Simulation summary

[r²SCAN+rVV10] P4/mbm V3B2(110) on P-3m1 CaMg2N2(0001) (remark: this method failed a lab check: work of separation): work of separation = 2.60 J m⁻²